Compound & System & Theory & Result \\
\hline
intermediate in the gas-phase exchange of ligands between WH$_3$Cl$_2$ and AlH$_3$ to give WH$_4$Cl and AlH$_2$Cl & doublet, with both the old and the new bonds & ωB97X-D3(BJ) & Al-Cl distance (bond that the reaction forms) 2.17 Å; Al-Cl Mayer bond order (bond that the reaction forms) 0.94 \\
post-reaction complex of the ligand exchange Pt(CH$_3$)Cl(CO)$_2$ + Al(CH$_3$)$_3$ → Pt(CH$_3$)$_2$(CO)$_2$ + Al(CH$_3$)$_2$Cl in the gas phase & singlet & ωB97X-D3(BJ) & Al-Cl distance (bond that the reaction forms) 2.17 Å; Al-Cl Mayer bond order (bond that the reaction forms) 0.99 \\
gas-phase formation of Al(PH2)Cl2 and HCl from AlCl3 and PH3 by protonolysis & - & ωB97X-D3(BJ) & Al-Cl distance (reacting bond in the first reactant) 2.07 Å; Al-Cl Mayer bond order (reacting bond in the first reactant) 1.27; Hirshfeld charge on the Al in the first reactant 0.54 e; H-P distance (reacting bond in the second reactant) 1.42 Å; H-P Mayer bond order (reacting bond in the second reactant) 0.98 \\
post-reaction complex of the ligand exchange In(CH$_3$)Cl$_2$ + Al(CH$_3$)$_3$ → In(CH$_3$)$_2$Cl + Al(CH$_3$)$_2$Cl in the gas phase & singlet & ωB97X-D3(BJ) & Al-Cl distance (bond that the reaction forms) 2.29 Å; Al-Cl Mayer bond order (bond that the reaction forms) 0.67 \\
post-reaction complex of the ligand exchange VCl$_4$ + Al(C$_2$H$_5$)$_3$ → V(C$_2$H$_5$)Cl$_3$ + Al(C$_2$H$_5$)$_2$Cl in the gas phase & doublet & ωB97X-D3(BJ) & Al-Cl distance (bond that the reaction forms) 2.27 Å; Al-Cl Mayer bond order (bond that the reaction forms) 0.64 \\